First-principles data

compound & space group & theory & magnetic moment [μB/atom] \\
\hline
microcline (KAlSi$_{3}$O$_{8}$) & - & PBEsol & 0.00 \\
LuRuAl & #63 & r2SCAN & 0.00 \\
RhZnAl$_{2}$ & #186 & r2SCAN & 0.00 \\
In$_{2}$AlP$_{3}$ & #119 & r2SCAN & 0.00 \\
Rb3Ni3In5 & P-6m2 & r2SCAN+rVV10 & 0.00 \\
Co$_{3}$Ni$_{5}$ & #187 & r2SCAN & 1.17 \\
SrCa3Zr4O12 & R3 & r2SCAN & 0.00 \\
orthorhombic TaCuRb$_2$Te$_4$ & Fddd, No. 70 & r2SCAN+rVV10 & 0.00 \\